We ran r2SCAN, of the electrons alone, at long wavelengths on LiBaP (space group P-6m2) and found that its birefringence is 0.402 and its real part of the refractive index is 2.775.